Computed values

At the Boltzmann equation in the hybrid HSE06 level, Ba3(BO3)P (space group P63/mmc) shows a share of the lattice thermal conductivity that is tunnelling between modes in HSE06 at 300 K of 10.71 %, a ratio of the best direction's lattice thermal conductivity to the worst's at 300 K by the Boltzmann equation in HSE06 of 1.15, a lattice thermal conductivity in its worst direction at 300 K by the Boltzmann equation in HSE06 of 1.38 W/(m K), a mean width of the phonons, as a share of their frequency, in HSE06 at 300 K of 4.8 % and a mean lattice thermal conductivity at 300 K by the Boltzmann equation in HSE06 of 1.51 W/(m K).
At the r2SCAN+rVV10 level, LiMn3I8 (space group R-3m) shows a largest atomic moment of 4.42 μB, a magnetisation of 0.42 T, a size of the spin polarisation at Fermi level of 100 % and a lead of parallel spins over the best other order of 9 meV per magnetic atom.
According to r²SCAN, CoCuGe₂Hf₂ (space group P2₁/m) (wavelength: 633, thickness: 10) has a yellowness b* of 2, a chroma C* of 2, a share of sunlight that a flat surface absorbs of 48 %, a transmittance of daylight through a film 10 nm thick of 24 %, a width of the hyperbolic range of photon energy of 0.00 eV and a contrast of the reflectance between polarisations at 633 nm of 2 points.
At the r2SCAN's bands fitted to HSE06's (with spin-orbit coupling) level, AlGa₂Te₃ (space group C2/m) (temperature: 600, bands: hse06, carriers: holes, doping: 19) shows a band gap of the bands used, in HSE06 with spin-orbit coupling of 1.96 eV.
According to strained cells' levels (r2SCAN, without spin-orbit coupling), Mg2AsN3 (space group Cmc21) has a holes' deformation potential of 2.8 eV.
According to DD-r2SCANH, Cl₃NdY (space group C2/m) (remark: 4f levels left out) has an excess of the least direct gap over the band gap by DD-r2SCANH of 0.11 eV.
At the linear response in r2SCAN level, CuSY₂ (space group Cmcm) shows an electron-phonon coupling λ of 0.35.
According to Boltzmann equation in r2SCAN+rVV10, with S's mass set to 79, Mg4Te3S (space group P-4m2) (temperature: 300, grain: 20, mass of: S, mass: 79.0) has a share of the lattice thermal conductivity that is tunnelling between modes at 300 K by the Boltzmann equation in r2SCAN, with one element's mass changed of 0.73 %, a share of the heat-carrying phonons' scattering that is by four-phonon collisions at 300 K by the Boltzmann equation in r2SCAN, with one element's mass changed of 15.1 %, a free path beyond which half of the heat is carried at 300 K by the Boltzmann equation in r2SCAN, with one element's mass changed of 77.3 nm, a lattice thermal conductivity along a at 300 K by the Boltzmann equation in r2SCAN, with one element's mass changed of 9.63 W/(m K), a lattice thermal conductivity along b at 300 K by the Boltzmann equation in r2SCAN, with one element's mass changed of 9.63 W/(m K) and a lattice thermal conductivity along c at 300 K by the Boltzmann equation in r2SCAN, with one element's mass changed of 7.04 W/(m K).
At the r²SCAN level, HfReSi (space group P6̄2m) shows a volume of 15.7 Å³/atom.
According to anisotropic Eliashberg theory in PBEsol, Ga₂La₄Sn₅ (space group P2/m) has a superconducting temperature by anisotropic Eliashberg theory of 0.0 K.
At the r²SCAN level, the (311) facet of AlPtY₄ (space group F4̄3m) shows a surface energy of 1.20 J/m2.
According to Boltzmann equation in the hybrid HSE06, Ca₃SnTe₄ (space group P4/mmm) (temperature: 300) has a mean lattice thermal conductivity at 300 K by the Boltzmann equation in HSE06 of 2.14 W/(m K), a lattice thermal conductivity in its worst direction at 300 K by the Boltzmann equation in HSE06 of 1.24 W/(m K), a ratio of the best direction's lattice thermal conductivity to the worst's at 300 K by the Boltzmann equation in HSE06 of 2.09, a mean width of the phonons, as a share of their frequency, at 300 K by the Boltzmann equation in HSE06 of 4.03 % and a share of the lattice thermal conductivity that is tunnelling between modes at 300 K by the Boltzmann equation in HSE06 of 8.64 %.
At the r²SCAN level, Mn12Ge5 (space group R32) shows a bulk modulus of 72 GPa.
According to r²SCAN, the (100) surface of Zn2GeSiAs4 (space group I-4) has a surface energy of 0.84 J/m2.
At the r2SCAN, Reuss's bound at 300 K level, Al₂NNb₃ (space group P4₁32) shows a Reuss bulk modulus at 300 K by r2SCAN of 200.7 GPa.
According to r²SCAN, CuSSb (space group Pnma) has a free path beyond which half of the heat is carried at 300 K by the Boltzmann equation in r2SCAN of 61.2 nm and a share of the heat-carrying phonons' scattering that is by four-phonon collisions at 300 K by the Boltzmann equation in r2SCAN of 16.3 %.
According to r2SCAN+U, angelellite (As₂Fe₄O₁₁) has a formation energy of -1.59 eV/atom.
According to r²SCAN, Ca₄MgPb₃ (space group Im3̄m) has a density of 5.59 g/cm³, an energy above competing phases of 118 meV/atom, a cohesive energy of 2.84 eV/atom and a states at Fermi level of 0.52 per eV per atom.
According to Boltzmann equation in the hybrid HSE06, CuGdKO₃ (space group C2/m) (remark: without scattering by spins) has a ratio of the best direction's lattice thermal conductivity to the worst's at 300 K by the Boltzmann equation in HSE06 of 4.06, a lattice thermal conductivity in its worst direction at 300 K by the Boltzmann equation in HSE06 of 1.88 W/(m K) and a mean lattice thermal conductivity in HSE06 at 300 K of 5.15 W/(m K).
According to HSE06+D3, Cd₂SSe (space group I4̄2d) has a volume of 26.0 Å³/atom.
At the Boltzmann equation in PET-MAD, on a structure that the potential relaxed and DFT didn't level, CdIn₄SSb₄ (space group R3m) (temperature: 300) (remark: without scattering by electrons) shows a lattice thermal conductivity along b at 300 K by the Boltzmann equation in a learned potential of 4.06 W/(m K) and a lattice thermal conductivity along c at 300 K by the Boltzmann equation in a learned potential of 4.11 W/(m K).
At the r2SCAN, with independent particles level, CNZr₂ (space group R3̄m) shows a film's extinction coefficient k at 365 nm of 1.30 and a film's refractive index n at 365 nm of 2.78.
According to TASK, defect chalcopyrite zinc gallium telluride has a calculated excess of the least direct gap over the band gap in TASK of 0.12 eV.
According to r2SCAN+rVV10, the (0001) facet of Br₂RhTh₂ (space group R3̄m) has a work function of 4.30 eV.